Simulation summary

tetragonal Sr3GaWO7 (I4mm, #107)
functional: r2SCAN+U
cell volume per atom: 13 Å3/atom

cubic CuAl (111) surface (Pm-3m, #221)
functional: r²SCAN
surface energy γ: 1.1 J m⁻²